{"formula": "Bi3S3Se", "sg": "P21/m", "case": "(0 1 0) face, 7.7 Å slab", "xc": "PBEsol", "valence band maximum below the vacuum level [eV]": 4.58}
{"formula": "AgBS2", "case": "thin (001)-oriented layer, roughly 9 angstroms thick, using the ordered phase's crystallographic axes", "xc": "HSE06", "valence band maximum below the vacuum level [eV]": 6.63}
{"formula": "CdO3Zn2", "sg": "Cmc21", "case": "(1 0 0) face, 10.1 Å slab", "xc": "r²SCAN", "valence band maximum below the vacuum level [eV]": 6.51}
{"formula": "Mg2PbS3", "sg": "P-3m1", "case": "(11-20) face, 3.8 Å slab", "xc": "HLE17", "valence band maximum below the vacuum level [eV]": 6.89}